First-principles data

Cu 2-atom cluster on dimerized Si(100)-(2×1) carrying a single H on every dimer atom, lowest form found, unreacted with the surface
functional: PBEsol
remark: the same calculation in r2SCAN+rVV10 missed its lab check; an atom lies within the surface; includes the cost of raising sunken adatoms to the surface
binding energy per atom against isolated adatoms (positive if bound): 0.15 eV
energy to detach one atom as an isolated adatom: 0.30 eV

conversion of H3PO4 and InCl2(PH2)(H2O) to P(O)(OH)2(OInCl2(H2O)) and PH3 in aqueous medium, undissociated molecules at 1 mol/L in pure water, no explicit solvent
functional: DLPNO-CCSD(T)/CBS//B3LYP-D4 plus ωB97M-V/SMD solvation
remark: checked against only a few measurements
Gibbs energy of reaction at 25 °C: -10.7 kJ/mol

oxygen interstitial (O_i) in amorphous In2O3, at a site where it rests at charge 0 as a peroxide ion, with O bonded to In at 2.18 Å, In at 2.49 Å, In at 2.54 Å, and O bonded to In at 2.11 Å, In at 2.36 Å, In at 2.45 Å, Fermi level at the conduction band minimum, against ½O2
functional: DD-PBE0
remark: a learned potential made the glass; not checked against measurements, and a related check on crystals missed; one site in one model
formation energy (charge 0): 1.15 eV
formation energy (charge -2): -1.33 eV

HfO4Si in I4_1/amd, Hf-site La (La_Hf), charge -1, atom: Si with 4 O at 1.61 to 1.63 Å, 3.1 Å from the defect
functional: PBEsol ΔSCF on r2SCAN geometries
remark: such values missed their lab check; the frozen core may make Si's shifts 10 to 20% too large
core-level Si 2p binding-energy shift (relative to the perfect crystal): -0.47 eV

monoclinic HfO2(-111) hydroxylated to 2.3 bridged and 2.3 terminal OH groups/nm², C atom (in C6H17HfN2O; bonded to 2 H, N and C; one of 2 alike) of the adsorbed product of the step O-Hf(NEtMe)3* + H2O → O-Hf(NEtMe)2(OH)* + HNEtMe (earlier: Hf(NEtMe)4 binds at O-H and loses NEtMe as HNEtMe), coverage 0.76 per nm²
functional: HSE06 ΔSCF on r2SCAN+rVV10 geometries
remark: its lab check passed, but had no case like this; the product may have lower forms
core-level C 1s binding energy (from the vacuum level of the adsorbate-free surface, calibrated to one measured line): 290.81 eV

gas-phase reaction Ru(C2H5)Cp(CO)2 + Si(NH2)4 → Ru(NHSi(NH2)3)(C2H5)(CO)2 + CpH, second reactant: a molecular model of an amino group; surface modeled: silicon nitride
functional: ωB97M-V//ωB97X-D3(BJ)
remark: not checked against measurements; the saddle lies below the separated products; another of the model's groups binds in the highest saddle, which may lie too low
activation enthalpy at 298 K (from separated reactants, singlet path): 100.7 kJ/mol

amorphous SiN:H network in which H makes up 20% of the atoms (Si44N62H26 cell), reaction Si-H + H2O → Si-OH + H2 of one molecule with one Si-H bond, at one 1.48 Å bond picked as typical, with the attacked Si bonded to H at 1.48, N at 1.74, N at 1.75 and N at 1.78 Å, and the leaving H to 1 Si
functional: rev-vdW-DF2 on r2SCAN+rVV10 geometries
remark: not checked against measurements; the glass is a bond-switching model
energy of the molecule beside the bond before it reacts (relative to the free gas and the empty glass): -0.65 eV

periodic (001) heterostructure of rutile-structured TiO2 and SnO2, 2 and 2 cation planes in turn, stress-free, space group P-421m, the ideal rutile cell's axes a ≤ b, single domain at 0 K and fixed strain
functional: LDA
remark: the same calculation in r2SCAN+rVV10 missed its lab check; undoped rutile TiO2 comes out much too soft
permittivity between fields of ±1 MV/cm (normal to the layers): 24.8
polarization induced by 1 MV/cm (normal to the layers): 2.10 μC/cm²
energy density stored at 1 MV/cm (normal to the layers): 1.05 J/cm³

the aqueous equilibrium [IrCl3(H2O)3] + Cl⁻ ⇌ [IrCl4(H2O)2]⁻ + H2O
functional: r2SCAN-D4/SMD//B3LYP-D4 with 12 explicit outer waters
remark: the same calculation in ωB97M-V/SMD missed its lab check; the method's mean absolute error on like measurements is 1.9 log units
log10 of the binding constant at 25 °C: -0.5

bare (110)-oriented tungsten surface, Ru atom (in C5H5Ru; bonded to 5 C, and to 4 W of the surface) of the adsorbed product of the step RuCp2 → Ru(C5H5)* + C5H5*, coverage 0.88 per nm²
functional: r2SCAN on r2SCAN+rVV10 geometries
remark: the product may have lower forms
Bader charge of Ru (ground state): -0.33 e
Bader charge of Ru (with the core hole, counting its charge): -0.56 e
adsorbate's gain of Bader electrons with the core hole (which overstates the charge transfer): 1.12

corundum (Al2O3), pair made of O-site F and H in an interstitial position (F_O–H_i), in its lowest form at each charge
functional: HSE06
remark: it may have changed its form; not checked against measurements
transition level above the valence band top at -2% biaxial strain in the (001) plane (0/-2): 8.105 eV
transition level above the valence band top at +2% biaxial strain in the (001) plane (0/-2): 7.322 eV

Pt (111), bare, reaction MoCl5 → MoCl4* + Cl* at a full inhibitor layer of bis(dimethylamino)dimethylsilane (bound by SiMe2(NMe2)2 → SiC6H17N2* + ½ H2; 1.2 per nm²), less one molecule per cell,, 1.67 nm² cell, gas at 10 Pa
functional: transition-state theory on rev-vdW-DF2//r2SCAN+rVV10
remark: not checked against measurements; with estimated vibrations
log10 of the reverse rate constant in s⁻¹ (400 °C): 11.4